At the r2SCAN+rVV10 level, the cubic ZrW2(110)/rhombohedral LaAlO3(10-14) interface (remark: this method failed a lab check: work of separation) shows a W_sep of 2.60 J/m².
According to r2SCAN+rVV10, Ir(111) on TiO2(100) (rutile structure) (remark: this method failed a lab check: a work of adhesion's change between two substrates) has a W_sep of 0.95 J/m², a work of adhesion (capped at twice the metal surface energy) of 0.95 J/m² and a contact angle of 132 °.
At the r2SCAN+rVV10 level, the cubic CdS(111)A/hexagonal WS2(0001) interface shows a W_sep of 0.35 J/m², a shortest interatomic distance across the interface of 3.19 angstrom and an interface dipole (ID) of 0.30 eV.
At the r2SCAN+rVV10 level, the cubic Pt(111)/InSe(0001) (P6_3/mmc) interface (remark: this method failed a lab check: work of separation) shows a W_sep of 0.84 J/m².
At the r2SCAN+rVV10 level, the cubic Nb3Pt(100)/orthorhombic NaMgF3(101) interface (remark: this method failed a lab check: work of separation) shows a W_sep of 1.40 J/m².
At the r2SCAN+rVV10 level, the cubic Ba3SnO(100)/orthorhombic AlInN2(010) [wurtzite (10-10)] interface (remark: this method failed a lab check: work of separation) shows a W_sep of 1.83 J/m².
According to r2SCAN+rVV10, R-3c Al2O3(0001) on R-3 Te4O9(0001) has a W_sep of 1.03 J/m², a shortest interatomic distance across the interface of 1.80 angstrom and an interface dipole (ID) of 0.24 eV.
According to r2SCAN+rVV10, Sr(111) on YB2(10−11) (aluminium diboride structure) has a W_sep of 1.40 J/m², a work of adhesion (capped at twice the metal surface energy) of 0.86 J/m², a contact angle of 0 ° and an interfacial distance of 2.65 angstrom.
According to r2SCAN+rVV10, Tl(0001) on TiO2(110) (brookite structure) (remark: this method failed a lab check: a work of adhesion's change between two substrates) has a W_sep of 0.61 J/m², a work of adhesion (capped at twice the metal surface energy) of 0.61 J/m² and a contact angle of 72 °.
At the r2SCAN+rVV10 level, the cubic YPtSb(110)/rhombohedral NaErS2(10-14) interface shows a W_sep of 0.90 J/m², a shortest interatomic distance across the interface of 2.55 angstrom and an interface dipole (ID) of 0.57 eV.
At the r2SCAN+rVV10 level, the hexagonal Ti2GaC(0001)/tetragonal BiOI(001) interface (remark: this method failed a lab check: work of separation) shows a W_sep of 1.17 J/m².
According to r2SCAN+rVV10, the orthorhombic NbB(111)/rhombohedral GeSb2Te4(0001) interface (remark: this method failed a lab check: work of separation) has a W_sep of 1.47 J/m².
At the r2SCAN+rVV10 level, Os(0001) on BaO-terminated BaSnO3(001) (cubic perovskite structure) (remark: the interface didn't stay intact; this method failed a lab check: a work of adhesion's change between two substrates) shows a W_sep of 0.78 J/m², a work of adhesion (capped at twice the metal surface energy) of 0.78 J/m² and a contact angle of 142 °.
According to r2SCAN+rVV10, Pb(001) on N-terminated Ta2N(0001) (ε-Fe2N structure) has a W_sep of 0.74 J/m², a work of adhesion (capped at twice the metal surface energy) of 0.74 J/m² and an interfacial distance of 2.16 angstrom.
According to r2SCAN+rVV10, the tetragonal HfO2(001)/cubic ScN(100) interface has a W_sep of 1.87 J/m², a shortest interatomic distance across the interface of 2.05 angstrom and an interface dipole (ID) of 1.80 eV.
At the r2SCAN+rVV10 level, Tl(0001) on ZrO2(110) (polar orthorhombic hafnia structure) (remark: this method failed a lab check: a work of adhesion's change between two substrates) shows a W_sep of 0.74 J/m², a work of adhesion (capped at twice the metal surface energy) of 0.74 J/m² and a contact angle of 54 °.